Computed values

[DFT (r2SCAN)] Ti3GaC2 MAX phase, dilute limit of W doping: solution energy of W = -0.55 eV, enthalpy of solution of W at saturation = -0.37 eV, W-induced volume change per dopant atom = -1.2 Å^3
[DFT (r2SCAN)] orthorhombic Ru5Si3 (space group Pbam, #55), dilute limit of W doping: solution energy of W = -0.83 eV, enthalpy of solution of W at saturation = -0.52 eV, W-induced volume change per dopant atom = 4.8 Å^3
[DFT (r2SCAN)] trigonal molybdenum hemicarbide (space group P-31m, #162), dilute limit of W doping: solution energy of W = 0.11 eV, enthalpy of solution of W at saturation = 0.15 eV, W-induced volume change per dopant atom = 0.1 Å^3
[DFT (r2SCAN)] Ti4N5 (space group I4/m), dilute W solute: solution energy of W = -1.38 eV, enthalpy of solution of W at saturation = 0.03 eV, W-induced volume change per dopant atom = 1.0 Å^3
[DFT (r2SCAN)] orthorhombic cobalt digermanide (space group Cmce, #64), dilute limit of W doping: solution energy of W = 0.20 eV, enthalpy of solution of W at saturation = 0.20 eV, W-induced volume change per dopant atom = 1.0 Å^3
[DFT (r2SCAN)] monoclinic Hf3Zr2N4 (space group C2/m, #12), dilute limit of W doping: solution energy of W = 2.40 eV, enthalpy of solution of W at saturation = 2.55 eV, W-induced volume change per dopant atom = -5.3 Å^3
[DFT (r2SCAN)] tetragonal Ta5Mo4Fe (space group P4/mmm, #123), dilute limit of W doping: solution energy of W = -0.12 eV, enthalpy of solution of W at saturation = 0.03 eV, W-induced volume change per dopant atom = 0.3 Å^3
[DFT (r2SCAN)] trigonal Hf6CN2 (space group P-31m, #162), dilute limit of W doping: solution energy of W = 1.34 eV, enthalpy of solution of W at saturation = 1.53 eV, W-induced volume change per dopant atom = -7.2 Å^3
[DFT (r2SCAN)] ScTi4N6 (space group Cmcm), dilute W solute: solution energy of W = -0.95 eV, enthalpy of solution of W at saturation = 0.45 eV, W-induced volume change per dopant atom = 1.1 Å^3
[DFT (r2SCAN)] trigonal Hf6C (space group P-31m, #162), dilute limit of W doping: solution energy of W = 1.07 eV, enthalpy of solution of W at saturation = 1.31 eV, W-induced volume change per dopant atom = -8.5 Å^3
[DFT (r2SCAN)] V3SiC (space group Cmcm), dilute W solute: solution energy of W = 0.52 eV, enthalpy of solution of W at saturation = 0.52 eV, W-induced volume change per dopant atom = 2.7 Å^3
[DFT (r2SCAN)] hexagonal AlHf4N3 (space group P63/mmc, #194), dilute limit of W doping: solution energy of W = 1.50 eV, enthalpy of solution of W at saturation = 1.53 eV, W-induced volume change per dopant atom = 0.6 Å^3